Pd2CuAu in R3m, rhombohedral
functional: r2SCAN
colour parameter L*: 84
a* value: 0.00
b* (CIELAB color): 5
CIELAB chroma C*: 5

Mg6PdGa in I4/mmm, tetragonal
functional: r2SCAN
colour parameter L*: 93
a* value: 0.00
b* (CIELAB color): 0.00
CIELAB chroma C*: 0.00

LaMg2In in P4/mmm
functional: r2SCAN
colour parameter L*: 84
a* value: -3
b* (CIELAB color): 8
CIELAB chroma C*: 8

TiFeGe in I4/mmm, tetragonal
functional: r2SCAN
colour parameter L*: 77
a* value: -1
b* (CIELAB color): 4
CIELAB chroma C*: 4

ZrPd9Te2 in P4/mmm
functional: r2SCAN
colour parameter L*: 80
a* value: -3
b* (CIELAB color): 2
CIELAB chroma C*: 4

CaAuSb in P63mc, hexagonal
functional: r2SCAN
colour parameter L*: 81
a* value: -4
b* (CIELAB color): 3
CIELAB chroma C*: 5

Ca3La2Ru2 in C2/m
functional: r2SCAN
colour parameter L*: 76
a* value: 1
b* (CIELAB color): 3
CIELAB chroma C*: 3

La5BiSb4 in Immm, orthorhombic
functional: r2SCAN+rVV10
colour parameter L*: 67
a* value: -1
b* (CIELAB color): -1
CIELAB chroma C*: 1

La2Cu3AuGe4 in P-4m2, tetragonal
functional: r2SCAN
colour parameter L*: 78
a* value: -2
b* (CIELAB color): 1
CIELAB chroma C*: 3

Sr4PtN in C2/c, monoclinic
functional: r2SCAN
colour parameter L*: 61
a* value: 1
b* (CIELAB color): 4
CIELAB chroma C*: 4

CaAuZn3 in Cmcm, orthorhombic
functional: r2SCAN
colour parameter L*: 91
a* value: -1
b* (CIELAB color): 4
CIELAB chroma C*: 4

Ni2Al5 in C2/c, monoclinic
functional: r2SCAN
colour parameter L*: 84
a* value: 0.00
b* (CIELAB color): 1
CIELAB chroma C*: 1

CuAgAu6 in P4/mmm
functional: r2SCAN
colour parameter L*: 83
a* value: 11
b* (CIELAB color): 17
CIELAB chroma C*: 20

U2Co2Al in P4/mbm, tetragonal
functional: r2SCAN
colour parameter L*: 82
a* value: -1
b* (CIELAB color): 5
CIELAB chroma C*: 5

Y3Ir2AuZn3 in P-62m
functional: r2SCAN
colour parameter L*: 78
a* value: 6
b* (CIELAB color): -1
CIELAB chroma C*: 6

LiSr2Pd4As3 in P-4m2, tetragonal
functional: r2SCAN
colour parameter L*: 74
a* value: -5
b* (CIELAB color): 10
CIELAB chroma C*: 11

ZrNbRu2 in P4/mmm, tetragonal
functional: r2SCAN
colour parameter L*: 78
a* value: -1
b* (CIELAB color): -2
CIELAB chroma C*: 2

Y2RuAlC in P4/mmm, tetragonal
functional: r2SCAN
colour parameter L*: 76
a* value: 1
b* (CIELAB color): -6
CIELAB chroma C*: 6

PdAu6Zn5 in Cmmm, orthorhombic
functional: r2SCAN
colour parameter L*: 84
a* value: 5
b* (CIELAB color): 5
CIELAB chroma C*: 7

Zr3Zn2 in P4/mmm, tetragonal
functional: r2SCAN
colour parameter L*: 79
a* value: 0.00
b* (CIELAB color): 1
CIELAB chroma C*: 1

ScCu3Al2 in P63/mmc, hexagonal
functional: r2SCAN
colour parameter L*: 80
a* value: 1
b* (CIELAB color): 1
CIELAB chroma C*: 2

AgPd2Te3 in P-3m1, trigonal
functional: r2SCAN
colour parameter L*: 82
a* value: 2
b* (CIELAB color): -1
CIELAB chroma C*: 2

Ca6CuIn5 in Cmmm, orthorhombic
functional: r2SCAN
colour parameter L*: 80
a* value: 2
b* (CIELAB color): 2
CIELAB chroma C*: 3

Hf2Si in P63/mmc
functional: r2SCAN
colour parameter L*: 78
a* value: 0.00
b* (CIELAB color): 1
CIELAB chroma C*: 1

CsRh2As2 in I4/mmm, tetragonal
functional: r2SCAN
colour parameter L*: 69
a* value: -5
b* (CIELAB color): 0.00
CIELAB chroma C*: 5

W5Ir6Pt in Immm, orthorhombic
functional: r2SCAN
colour parameter L*: 83
a* value: -1
b* (CIELAB color): 3
CIELAB chroma C*: 3

Hf2CoB2 in Cmmm, orthorhombic
functional: r2SCAN
colour parameter L*: 71
a* value: 0.00
b* (CIELAB color): -3
CIELAB chroma C*: 3

Sc3Cu2Zn4 in C2/m, monoclinic
functional: r2SCAN
colour parameter L*: 77
a* value: 7
b* (CIELAB color): 8
CIELAB chroma C*: 10

Ca4ZnIn in C2/c, monoclinic
functional: r2SCAN
colour parameter L*: 86
a* value: -1
b* (CIELAB color): 10
CIELAB chroma C*: 11

Ru2PdAl3 in P4/mmm
functional: r2SCAN
colour parameter L*: 69
a* value: -3
b* (CIELAB color): -2
CIELAB chroma C*: 4

Y2AgHg in Fm-3m
functional: r2SCAN
colour parameter L*: 71
a* value: 0.00
b* (CIELAB color): 6
CIELAB chroma C*: 6

Cu6Zn5Al in Cmmm, orthorhombic
functional: r2SCAN
colour parameter L*: 75
a* value: 36
b* (CIELAB color): -2
CIELAB chroma C*: 36